DFT results

At the r2SCAN+rVV10 level, an N atom (bonded to N) of intact adsorbed N2 on bare, unpassivated (110) RuAl (coverage 1.00 per nm²) shows a nitrogen–nitrogen bond length of 1.11 Å and a height relative to the topmost heavy atom of the surface before adsorption of 3.2 Å.
According to r2SCAN+rVV10, a 5-atom Ta cluster on bare β-Mo2N(001) (unreacted with the surface) (remark: this method missed its lab check; rests on an intact structure that is metastable against reacting with the surface; the slab's magnetism may be an artefact) has an energy of the heaped or upright form less the flat-lying form of -0.13 eV.